Formula & Case & Theory & Remark & Dissociation energy at 0 K [eV] \\
\hline
gas-phase dissociation AlH(nPr)⁻ → Al(nPr) + H⁻ & - & ωB97M-V//ωB97X-D3(BJ) & not checked against measurements & 2.19 \\
gas-phase dissociation AsH(tBu)⁺ (rearranged) → As(tBu)⁺ (rearranged) + H & - & ωB97M-V//ωB97X-D3(BJ) & not checked against measurements & 3.03 \\
the gas-phase dissociation Si(SiMe3)F2⁺ → SiF2⁺ + SiMe3 & - & ωB97M-V//ωB97X-D3(BJ) & not checked against measurements & 5.47 \\
the gas-phase dissociation Mo(PF3)3⁺ → Mo(PF3)2 + PF3⁺ & - & ωB97M-V//ωB97X-D3(BJ) & not checked against measurements; a ground state's spin is unsure & 5.95 \\
the gas-phase dissociation BMe(NEt2)⁻ → B(NEt2) + CH3⁻ & - & ωB97M-V//ωB97X-D3(BJ) & not checked against measurements; more diffuse functions might bind the anion more; the ion is at best metastable & 2.71 \\
the gas-phase dissociation SiMe2(NH2)2⁺ → SiMe2(NH2)⁺ + NH2 & - & ωB97M-V//ωB97X-D3(BJ) & not checked against measurements & 1.81 \\
the gas-phase dissociation Mo(C4H6)⁻ → Mo⁻ + 1,3-C4H6 & ligand: butadiene & ωB97M-V//ωB97X-D3(BJ) & not checked against measurements; a ground state's spin is unsure & 1.15 \\
gas-phase dissociation MeOCH2CH2OMe⁺ → CH3OCH2CH2O⁺ (as loosely held pieces) + CH3 & parent molecule: 1,2-dimethoxyethane & ωB97M-V//ωB97X-D3(BJ) & not checked against measurements & 0.27 \\